Q: What does DFT (r2SCAN) give for a (110)-oriented Pd8Zn2Sb surface in C2/m, monoclinic (film thickness 11.6 Å)?
A: The workfunction is 4.55 eV.

Q: What does GAM give for a (0001)-oriented Bi3Se3O surface in P63/m, hexagonal (film thickness 6.0 Å)?
A: The workfunction is 3.53 eV.

Task: estimate the DFT (LDA) result for a (101)-oriented Zr2BiO2 surface in I4/mmm, tetragonal (film thickness 10.6 Å).
Answer: workfunction 2.92 eV

Q: What does DFT (r2SCAN) give for a (100)-oriented CoNiCu surface in P4/nmm, tetragonal (film thickness 4.9 Å)?
A: The workfunction is 4.41 eV.

Q: What does DFT (r2SCAN) give for a (110)-oriented Ti2W surface in I4/mmm, tetragonal (film thickness 13.5 Å)?
A: The workfunction is 4.60 eV.

Q: What does DFT (LDA) give for a thin film exposing the (001) face of Sc2GaSn3 (roughly 8 angstroms thick, using the ordered phase's crystallographic axes)?
A: The workfunction is 4.50 eV.

Task: estimate the DFT (r2SCAN) result for a (110)-oriented Nb8Rh surface in I4/mmm, tetragonal (film thickness 13.7 Å).
Answer: workfunction 4.58 eV

Task: estimate the BEEF-vdW result for a (100)-oriented Fe3Ni2 surface in Pmna, orthorhombic (film thickness 8.0 Å).
Answer: workfunction 4.92 eV

Q: What does hybrid DFT (HSE06) give for the (001) surface of La5Ga2 in C2/c (13.0 Å film)?
A: The workfunction is 3.11 eV.

Q: What does DFT-PBEsol give for a (10-10)-oriented silver aluminium selenide surface in R-3m, rhombohedral (film thickness 5.4 Å)?
A: The workfunction is 5.01 eV.

Q: What does hybrid DFT (HSE06) give for a thin film exposing the (0001) face of cobalt (roughly 10 Å in thickness, outermost Co sites occupied by Fe)?
A: The workfunction is 4.68 eV.

Task: estimate the DFT-PBEsol result for a (100)-oriented LaPtAlSi2 surface in I4mm, tetragonal (film thickness 13.0 Å).
Answer: workfunction 3.98 eV

Q: What does DFT (r2SCAN) give for the (10-10) surface of NiAgCu4 in P-3m1 (4.5 Å film)?
A: The workfunction is 4.54 eV.

Task: estimate the hybrid DFT (HSE06) result for a (11-20)-oriented BaMgCu2 surface in P63/mmc, hexagonal (film thickness 9.0 Å).
Answer: workfunction 2.81 eV

Q: What does DFT (r2SCAN) give for a (101)-oriented TaCo5Al4 surface in P4/mmm, tetragonal (film thickness 8.2 Å)?
A: The workfunction is 4.22 eV.

Q: What does HISS give for the (001) surface of CaAs2 in Pnma (20.7 Å film)?
A: The workfunction is 3.46 eV.